| Formula | Symmetry | Functional | Remark | Volume [Å³ per atom] |
|---|---|---|---|---|
| KRuTeO₆ | P312 | DFT-PBEsol | not the ground state | 16 |
| B₂PSb | R3m | DFT-PBEsol | - | 15 |
| La5CoIn | P4/mmm | SG4 | - | 28 |
| BaIrPtS₄O₂ | C2 | DFT-r2SCAN | - | 21 |
| Co₃NiCu₆ | C2 | EAM (force field) | - | 12 |
| RhCoHgAl | F4̄3m | MACE-MPA-0 (machine-learned potential) | - | 15 |
| NbSn2PtSe8 | P2/m | r2SCAN+D3(BJ) | - | 25 |
| ScCuOS | R-3m | MACE-MPA-0+D3(BJ) (machine-learned potential) | - | 13 |